First-principles data

formula & symmetry & system & functional & calculated electronic band gap [eV] & measured \\
\hline
orthorhombic Sc$_{2}$SnO$_{5}$ (scandium tin oxide) & #62 & nonmagnetic calculation & r2SCAN+U & 2.6 & - \\
tetragonal AlPO$_{4}$ & #141 & - & DD-RSH-CAM & 9.5 & AlPO4 (phase not stated): optical gap 8.1 eV \\